[DFT-PBEsol] ThTe2 in P-62m, no. 189: bulk modulus = 72 GPa
[DFT-r2SCAN] Hf3FeCo2N in F-43m, no. 216: bulk modulus = 173 GPa
[r2SCAN+D4] 1T-SiTe2 in P-3m1, no. 164: bulk modulus = 31 GPa
[DFT-r2SCAN] V5Os3B12 in P-6m2: bulk modulus = 307 GPa
[DFT-r2SCAN] Ti3VN4 in P6_3/mmc, no. 194, spin polarisation off: bulk modulus = 304 GPa
[r2SCAN+U] Cu4MnTiO6 in Cm: bulk modulus = 111 GPa
[DFT-r2SCAN] MgCoCu in P-4m2: bulk modulus = 109 GPa
[DFT-PBEsol] LaNi2Rh5B2 in Cmmm, no. 65: bulk modulus = 213 GPa
[r2SCAN+rVV10] TlBiHg4S4 in F-43m: bulk modulus = 37 GPa
[DFT-r2SCAN] TaNb4Mn4P4 in I4/m, no. 87: bulk modulus = 189 GPa
[DFT-r2SCAN] Ba3Ir2O9 in R-3c, no. 167: bulk modulus = 79 GPa
[r2SCAN+U] NaCr2Tc4O5F13 in C2, no. 5: bulk modulus = 50 GPa
[DFT-r2SCAN] FeNiSi4 in P4/mmm: bulk modulus = 187 GPa
[DFT-PBEsol] V4PdGa3 in P-4m2: bulk modulus = 163 GPa
[DFT-r2SCAN] gadolinium aluminum garnet (Gd3Al5O12): bulk modulus = 185 GPa
[DFT-r2SCAN] YSc3O6 in P2_1/m, no. 11: bulk modulus = 182 GPa